Simulation summary

| crystal | space group | method | result |
|---|---|---|---|
| MoPt$_6$Au | No. 123 | r2SCAN meta-GGA | mean Bader basin volume V$_{Bader}$ of Mo 11.9 Å3; mean Bader basin volume V$_{Bader}$ of Pt 16.0 Å3; mean Bader basin volume V$_{Bader}$ of Au 16.1 Å3 |
| Rh$_4$Ga$_3$Ge | No. 123 | r2SCAN meta-GGA | mean Bader basin volume V$_{Bader}$ of Rh 16.0 Å3; mean Bader basin volume V$_{Bader}$ of Ga 11.0 Å3; mean Bader basin volume V$_{Bader}$ of Ge 12.4 Å3 |
| Na$_2$MnI$_2$Br$_2$ | No. 65 | r2SCAN+U+rVV10 | mean Bader basin volume V$_{Bader}$ of Na 9.6 Å3; mean Bader basin volume V$_{Bader}$ of Mn 13.3 Å3; mean Bader basin volume V$_{Bader}$ of I 49.1 Å3; mean Bader basin volume V$_{Bader}$ of Br 40.6 Å3 |
| rubidium tetrachloroplatinate | P4/mmm | r2SCAN+rVV10 | mean Bader basin volume V$_{Bader}$ of Rb 26.7 Å3; mean Bader basin volume V$_{Bader}$ of Pt 25.0 Å3; mean Bader basin volume V$_{Bader}$ of Cl 30.6 Å3 |
| Hf$_2$CoRhBi$_2$ | No. 6 | r2SCAN meta-GGA | mean Bader basin volume V$_{Bader}$ of Hf 15.5 Å3; mean Bader basin volume V$_{Bader}$ of Co 16.8 Å3; mean Bader basin volume V$_{Bader}$ of Rh 21.9 Å3; mean Bader basin volume V$_{Bader}$ of Bi 26.8 Å3 |
| RbLiNbCl6 | P-31c | r2SCAN+rVV10 | mean Bader basin volume V$_{Bader}$ of Rb 28.7 Å3; mean Bader basin volume V$_{Bader}$ of Li 3.5 Å3; mean Bader basin volume V$_{Bader}$ of Nb 12.1 Å3; mean Bader basin volume V$_{Bader}$ of Cl 32.5 Å3 |
| K$_2$GeTeS$_2$ | No. 12 | r2SCAN+rVV10 | mean Bader basin volume V$_{Bader}$ of K 22.6 Å3; mean Bader basin volume V$_{Bader}$ of Ge 15.3 Å3; mean Bader basin volume V$_{Bader}$ of Te 50.5 Å3; mean Bader basin volume V$_{Bader}$ of S 36.3 Å3 |
| Sc6MgPd5 | Immm | r2SCAN meta-GGA | mean Bader basin volume V$_{Bader}$ of Sc 11.6 Å3; mean Bader basin volume V$_{Bader}$ of Mg 8.0 Å3; mean Bader basin volume V$_{Bader}$ of Pd 28.8 Å3 |
| RhPtSn | No. 194 | r2SCAN meta-GGA | mean Bader basin volume V$_{Bader}$ of Rh 16.2 Å3; mean Bader basin volume V$_{Bader}$ of Pt 18.2 Å3; mean Bader basin volume V$_{Bader}$ of Sn 14.5 Å3 |
| MnVO$_3$ | No. 2 | r2SCAN+U | mean Bader basin volume V$_{Bader}$ of Mn 9.6 Å3; mean Bader basin volume V$_{Bader}$ of V 7.0 Å3; mean Bader basin volume V$_{Bader}$ of O 12.1 Å3 |
| LaMnTeO$_6$ | No. 15 | r2SCAN+U | mean Bader basin volume V$_{Bader}$ of La 19.3 Å3; mean Bader basin volume V$_{Bader}$ of Mn 7.9 Å3; mean Bader basin volume V$_{Bader}$ of Te 8.5 Å3; mean Bader basin volume V$_{Bader}$ of O 14.5 Å3 |
| Cr2NiIr9 | P4/mmm | r2SCAN meta-GGA | mean Bader basin volume V$_{Bader}$ of Cr 8.7 Å3; mean Bader basin volume V$_{Bader}$ of Ni 9.6 Å3; mean Bader basin volume V$_{Bader}$ of Ir 15.2 Å3 |
| RbOsH$_2$Cl$_8$ | No. 2 | r2SCAN+rVV10 | mean Bader basin volume V$_{Bader}$ of Rb 27.8 Å3; mean Bader basin volume V$_{Bader}$ of Os 12.9 Å3; mean Bader basin volume V$_{Bader}$ of H 3.6 Å3; mean Bader basin volume V$_{Bader}$ of Cl 28.9 Å3 |
| BaSr$_2$MnCl$_8$ | No. 10 | r2SCAN+U+rVV10 | mean Bader basin volume V$_{Bader}$ of Ba 27.5 Å3; mean Bader basin volume V$_{Bader}$ of Sr 19.1 Å3; mean Bader basin volume V$_{Bader}$ of Mn 11.7 Å3; mean Bader basin volume V$_{Bader}$ of Cl 34.5 Å3 |
| Pb$_2$P$_2$Se$_6$ (lead selenohypodiphosphate) | No. 14 | r2SCAN+rVV10 | mean Bader basin volume V$_{Bader}$ of Pb 24.9 Å3; mean Bader basin volume V$_{Bader}$ of P 14.7 Å3; mean Bader basin volume V$_{Bader}$ of Se 30.2 Å3 |
| SrMn$_2$P$_4$ | No. 139 | r2SCAN meta-GGA | mean Bader basin volume V$_{Bader}$ of Sr 18.6 Å3; mean Bader basin volume V$_{Bader}$ of Mn 12.8 Å3; mean Bader basin volume V$_{Bader}$ of P 20.4 Å3 |
| TlGeS$_2$ | No. 62 | r2SCAN+rVV10 | mean Bader basin volume V$_{Bader}$ of Tl 29.7 Å3; mean Bader basin volume V$_{Bader}$ of Ge 15.9 Å3; mean Bader basin volume V$_{Bader}$ of S 28.0 Å3 |
| BiO$_2$ (bismuth tetroxide) | No. 141 | r2SCAN meta-GGA | mean Bader basin volume V$_{Bader}$ of Bi 17.0 Å3; mean Bader basin volume V$_{Bader}$ of O 17.8 Å3 |
| ScPd4Au | Cmmm | r2SCAN meta-GGA | mean Bader basin volume V$_{Bader}$ of Sc 9.7 Å3; mean Bader basin volume V$_{Bader}$ of Pd 16.6 Å3; mean Bader basin volume V$_{Bader}$ of Au 19.1 Å3 |
| Pd$_2$Se$_3$S | No. 12 | r2SCAN+rVV10 | mean Bader basin volume V$_{Bader}$ of Pd 15.4 Å3; mean Bader basin volume V$_{Bader}$ of Se 21.6 Å3; mean Bader basin volume V$_{Bader}$ of S 20.1 Å3 |
| CoMnBr$_4$ | No. 12 | r2SCAN+U+rVV10 | mean Bader basin volume V$_{Bader}$ of Co 11.6 Å3; mean Bader basin volume V$_{Bader}$ of Mn 12.0 Å3; mean Bader basin volume V$_{Bader}$ of Br 32.8 Å3 |
| C12H20N12Na2NiO18 | P-1 | r2SCAN+rVV10 | mean Bader basin volume V$_{Bader}$ of Na 8.5 Å3; mean Bader basin volume V$_{Bader}$ of Ni 11.6 Å3; mean Bader basin volume V$_{Bader}$ of C 3.8 Å3; mean Bader basin volume V$_{Bader}$ of O 17.5 Å3; mean Bader basin volume V$_{Bader}$ of N 12.6 Å3; mean Bader basin volume V$_{Bader}$ of H 2.0 Å3 |
| Zr$_2$Fe$_3$Co | No. 194 | r2SCAN meta-GGA | mean Bader basin volume V$_{Bader}$ of Zr 14.5 Å3; mean Bader basin volume V$_{Bader}$ of Fe 14.9 Å3; mean Bader basin volume V$_{Bader}$ of Co 15.3 Å3 |
| C$_{10}$H$_8$O$_6$Zn | No. 15 | r2SCAN+rVV10 | mean Bader basin volume V$_{Bader}$ of Zn 9.3 Å3; mean Bader basin volume V$_{Bader}$ of H 6.8 Å3; mean Bader basin volume V$_{Bader}$ of C 8.9 Å3; mean Bader basin volume V$_{Bader}$ of O 14.4 Å3 |
| IrPdPt$_6$ | No. 123 | r2SCAN meta-GGA | mean Bader basin volume V$_{Bader}$ of Ir 14.8 Å3; mean Bader basin volume V$_{Bader}$ of Pd 13.7 Å3; mean Bader basin volume V$_{Bader}$ of Pt 15.4 Å3 |
| Li$_2$ThSnSe$_4$ | No. 10 | r2SCAN+rVV10 | mean Bader basin volume V$_{Bader}$ of Li 4.2 Å3; mean Bader basin volume V$_{Bader}$ of Th 21.9 Å3; mean Bader basin volume V$_{Bader}$ of Sn 22.8 Å3; mean Bader basin volume V$_{Bader}$ of Se 35.9 Å3 |
| TlNpF$_5$ | No. 71 | r2SCAN+U | mean Bader basin volume V$_{Bader}$ of Tl 32.5 Å3; mean Bader basin volume V$_{Bader}$ of Np 17.2 Å3; mean Bader basin volume V$_{Bader}$ of F 18.2 Å3 |
| RbKRu$_2$S$_4$ | No. 5 | r2SCAN+rVV10 | mean Bader basin volume V$_{Bader}$ of Rb 26.0 Å3; mean Bader basin volume V$_{Bader}$ of K 21.4 Å3; mean Bader basin volume V$_{Bader}$ of Ru 17.3 Å3; mean Bader basin volume V$_{Bader}$ of S 28.7 Å3 |
| Cr$_2$S$_2$BrCl | No. 25 | r2SCAN+rVV10 | mean Bader basin volume V$_{Bader}$ of Cr 9.6 Å3; mean Bader basin volume V$_{Bader}$ of S 22.8 Å3; mean Bader basin volume V$_{Bader}$ of Br 33.1 Å3; mean Bader basin volume V$_{Bader}$ of Cl 28.4 Å3 |
| Nb$_2$MnCo$_3$ | No. 166 | r2SCAN meta-GGA | mean Bader basin volume V$_{Bader}$ of Nb 14.5 Å3; mean Bader basin volume V$_{Bader}$ of Mn 11.7 Å3; mean Bader basin volume V$_{Bader}$ of Co 12.8 Å3 |
| Ta$_2$Cr$_3$Ge | No. 166 | r2SCAN meta-GGA | mean Bader basin volume V$_{Bader}$ of Ta 15.5 Å3; mean Bader basin volume V$_{Bader}$ of Cr 12.2 Å3; mean Bader basin volume V$_{Bader}$ of Ge 15.9 Å3 |
| Ca$_4$TiSn$_3$Si$_4$O$_{20}$ | No. 2 | r2SCAN meta-GGA | mean Bader basin volume V$_{Bader}$ of Ca 12.1 Å3; mean Bader basin volume V$_{Bader}$ of Ti 6.8 Å3; mean Bader basin volume V$_{Bader}$ of Sn 9.5 Å3; mean Bader basin volume V$_{Bader}$ of Si 2.8 Å3; mean Bader basin volume V$_{Bader}$ of O 14.6 Å3 |